Calculated properties

- H-passivated Si(100)-2×1 surface made up of H–Si–Si–H dimers, band of the C-H stretch of CH3 bonded to N (one mode per cell) at the reacting site after the step Si-H* + Hf(NEtMe)4 → Si-NEtMe* + HfH(NEtMe)3, in-plane cell area of 1.2 nm²: r2SCAN+rVV10 (remark: the product may have lower forms) band position (harmonic approximation) 3032 cm^-1, anharmonic vibrational frequency in the Morse approximation 2899 cm^-1, harmonic vibrational frequency upon H-to-D isotopic substitution 2239 cm^-1